Calculated properties

compound & space group & system & functional & remark & result & expt. \\
\hline
In$_2$Cu$_2$SiS$_6$ & Cc & - & r2SCAN, static, by perturbation theory & - & maximum co-polarised NLO coefficient d in the static limit 28.19 pm/V; static Kurtz–Perry effective NLO coefficient d$_{KP}$ 16.13 pm/V & - \\
Ga$_2$MgSe$_2$S$_2$ & R$\bar{3}$m & start: r²SCAN, carriers: electrons & G0W0 from r2SCAN & - & G₀W₀ conduction-band effective mass in the light-mass direction 0.15 m_0; G₀W₀ conduction-band effective mass in the heavy-mass direction 0.33 m_0; assured electron density-of-states effective mass (G0W0) 0.19 m_0; N$_v$*K* (electrons, G_0W_0) 1.1; assured G₀W₀ conduction-band complexity factor 1.1 & - \\
NiAs-type SnPt & P6$_3$/mmc & (10$\bar{1}$0)-oriented surface & r2SCAN meta-GGA & - & surface formation energy 1.03 J m-2 & - \\
BeZnSi2As4 & I-42m & - & HSE06 hybrid DFT & - & lattice thermal conductivity along the most conductive direction at room temperature from the Boltzmann transport equation with HSE06 45.55 W m⁻¹ K⁻¹ & - \\
Rh$_4$Ca$_3$Ge$_4$ & I$\bar{4}$3m & - & Meep, on r2SCAN & - & WGP extinction ratio at 365 nm 18.6 dB; pass-axis transmittance of the wire grid at 365 nm 64 % & - \\
Sn$_3$Ti$_2$O$_{10}$ & Cmm2 & (100)-oriented surface & r2SCAN+rVV10 & - & surface formation energy 1.27 J m-2 & - \\
Sn$_2$InLiSe$_6$ & Cc & - & HSEsol & - & calculated smallest direct band-gap energy E$_g$,dir 2.25 eV; calculated E$_g$^SOC 2.17 eV; ρ$_{calc}$ 4.57 g/cm3; ΔE vs. competing phases 44 meV atom⁻¹ & - \\
GdMnO3 & Pnma & (100) surface & r2SCAN meta-GGA & - & E$_{vac}$ − E$_{VBM}$ 4.47 eV & - \\
Sc$_2$NS & P6$_3$/mmc & - & r2SCAN meta-GGA & - & K$_0$ 149 GPa & - \\
Mg2HgCdSe4 & I-4 & - & r2SCAN+rVV10 & - & enthalpy of formation -0.96 eV per atom & - \\
TaTiN & P3m1 & (0001)-oriented surface & r2SCAN meta-GGA & - & surface formation energy 3.03 J m-2 & - \\
MoTiN$_2$ & P6$_3$/mmc & - & r2SCAN meta-GGA & - & ρ$_{calc}$ 7.27 g/cm3; ΔE vs. competing phases 125 meV atom⁻¹; cohesive energy E$_c$ 6.09 eV per atom; total density of states (TDOS) at E$_F$ 0.43 per eV per atom & - \\
CaFe2O4-type Gd$_2$BaO$_4$ & - & - & r2SCAN meta-GGA & - & total magnetic moment per atom 0.00 Bohr magnetons per atom & - \\
zinc orthogermanate (Zn$_2$GeO$_4$) & Pnma & - & HSE06 hybrid DFT & - & calculated energy gap 4.03 eV & Zn2GeO4 (R-3): band gap 4.68 eV \\
MnCo2Ga3 & P4/mmm & j: 0.5, double counting: fixed, bands: r2scan, kelvin: 600 & r2SCAN+DMFT at 600 K with J = 0.5 eV and a fixed double counting, paramagnetic, with an assumed rate for phonons & - & ρ (paramagnetic, DMFT, T = 600 K) 112 μΩ-cm; Seebeck coefficient S of the paramagnetic phase at T = 600 K from DMFT -3 μV/K & - \\
Mn$_3$Co$_2$O$_8$ & Pmn2$_1$ & - & r2SCAN+U & without LO-TO splitting & maximum zone-center phonon frequency (no LO-TO splitting) 721 cm-1 & - \\
gallium monosulfide (GaS) & R3m & - & G0W0 from r2SCAN (with r2SCAN's spin-orbit coupling added) & - & calculated lowest direct G₀W₀ quasiparticle gap including SOC 3.05 eV; smallest vertical gap minus band gap by single-shot GW including spin-orbit effects 0.50 eV & - \\
Al$_2$NbTi$_3$ & P$\bar{3}$m1 & (01$\bar{1}$2)-oriented surface & r2SCAN+rVV10 & - & surface formation energy 2.44 J m-2 & - \\
Sc$_3$BiTe$_2$ & R$\bar{3}$m & - & linear response in r2SCAN & - & λ$_{ep}$ (r2SCAN) 0.23 & - \\
Y$_2$CaO$_4$ & Fd$\bar{3}$m & - & r2SCAN meta-GGA & - & lattice thermal conductivity along the a axis at room temperature from the Boltzmann transport equation with r2SCAN 16.72 W m⁻¹ K⁻¹; κ$_{lat}$,b (300 K, BTE, r2SCAN) 16.72 W m⁻¹ K⁻¹; phonon thermal conductivity along the c axis at room temperature from r2SCAN Boltzmann transport calculations 16.72 W m⁻¹ K⁻¹; phonon mean-free-path at a normalised accumulated thermal conductivity of 0.5 at room temperature (Peierls–Boltzmann equation, r²SCAN) 129.4 nm; mean κ$_{lat}$ at room temperature with no phonon–isotope scattering (r2SCAN phonon BTE) 16.76 W m⁻¹ K⁻¹; four-phonon (4ph) share of scattering among the phonons responsible for heat transport at room temperature from the Peierls–Boltzmann equation in r2SCAN 3.6 % & - \\
Be$_{13}$Pa & Fm$\bar{3}$c & - & r2SCAN meta-GGA & - & highest zone-centre vibrational wavenumber excluding the longitudinal-optical (LO) shift 710 cm-1; minimum optical vibrational frequency 116 cm-1; RMS phonon frequency 504 cm-1 & - \\
Sn$_2$Cu & Fm$\bar{3}$m & - & the Boltzmann equation for a metal (r2SCAN, scaled by Ziman's formula, with PBEsol's spin-orbit correction) & - & Ziman resistivity ρ$_e$-ph at T = 77 K (r²SCAN plus SOC correction, if any) 1.71 μΩ-cm & - \\
Mg2Cd2Te3Se & C2 & - & r2SCAN+rVV10 & - & r2SCAN-BTE phonon thermal conductivity at room temperature, maximised over all directions 4.14 W m⁻¹ K⁻¹ & - \\
AlOs$_5$Hf$_4$ & P4/mmm & - & G0W0 from r2SCAN & - & excited-electron lifetime at 2 eV from one-shot GW 25.0 fs; electron λ$_{inel}$ (2 eV, G₀W₀) 9.8 nm; electron λ$_{inel}$ (5 eV, G₀W₀) 2.1 nm; hot-hole lifetime at 2 eV (G0W0) 11.2 fs; inelastic mean free path (IMFP) of 2 eV holes from G₀W₀ 3.6 nm & - \\
Cd$_4$MgTeS$_4$ & I$\bar{4}$ & - & HSE06 hybrid DFT & - & calculated energy gap 2.29 eV & - \\
CdK$_4$As$_2$ & R$\bar{3}$m & - & ensemble Monte Carlo (on r2SCAN's valleys corrected by HSE06) & - & percentage fall in electron velocity from its maximum on doubling the field 30 %; peak drift velocity v$_p$ of electrons 0.86 10⁷ cm/s; E-field to attain 90% of max. electron velocity 40 kV/cm; electron mobility parallel to the electric field (Monte Carlo) 170 cm²/Vs; field E$_p$ at the maximum of the electron velocity-field characteristic 52 kV/cm; average electron energy at 100 kV/cm 0.627 eV & - \\
PdPrH$_4$ & Cmcm & - & HSE06 hybrid DFT & - & enthalpy of formation -0.54 eV per atom & - \\
ZnCu$_2$SiSe$_2$S$_2$ & Pc & - & HSE06 hybrid DFT & - & calculated smallest direct band-gap energy E$_g$,dir 2.59 eV & - \\
Ba$_2$OTe & P4/nmm & - & r2SCAN for the defects, against the other code's G0W0 band edges & - & p-type doping limit above the G0W0 VBM 0.93 eV; n-type Fermi-level limit below the G₀W₀ conduction band edge -0.87 eV & - \\
In$_2$Ba$_2$Se$_5$ & Pbca & - & r2SCAN meta-GGA & - & shear modulus 16 GPa; Young's modulus of elasticity 40 GPa & - \\
AlTcHf$_2$ & Fm$\bar{3}$m & - & r2SCAN meta-GGA & - & ρ$_{calc}$ 11.17 g/cm3; ΔE vs. competing phases 100 meV atom⁻¹; cohesive energy E$_c$ 6.13 eV per atom; total density of states (TDOS) at E$_F$ 0.38 per eV per atom & - \\
CaTiB$_2$O$_6$ & R$\bar{3}$ & - & Boltzmann equation in r2SCAN & - & wave-like tunneling fraction of the lattice thermal conductivity at room temperature from the Boltzmann transport equation with r2SCAN 4.62 %; ratio of maximum to minimum directional lattice thermal conductivity at room temperature from the Boltzmann transport equation with the r2SCAN functional 1.69; lattice thermal conductivity along the least conductive direction at room temperature (BTE, r2SCAN) 5.91 W m⁻¹ K⁻¹; mode-averaged phonon linewidth normalized by frequency at room temperature with the r2SCAN meta-GGA 1.5 %; r2SCAN BTE lattice thermal conductivity at room temperature, averaged over x, y and z 8.61 W m⁻¹ K⁻¹ & - \\